First-principles data

Task: estimate the r2SCAN result for YReB2 (Pnma) (wavelength: 633, thickness: 10).
Answer: optical reflectivity at a wavelength of 633 nm 52 %, plasmonic figure of merit −ε′/ε″ at 633 nm 0.00, CIE L* 76, a* (+ red, − green) 2, b* (yellowness/blueness) 3 and CIE 1976 a,b chroma 3

Q: What does r2SCAN give for HfBr₂ (P3̄m1, No. 164) (wavelength: 633, thickness: 10)?
A: The optical reflectivity at a wavelength of 633 nm is 58 %, the plasmonic figure of merit −ε′/ε″ at 633 nm is 1.37, the CIE L* is 74, the a* (+ red, − green) is 1, the b* (yellowness/blueness) is 36 and the CIE 1976 a,b chroma is 36.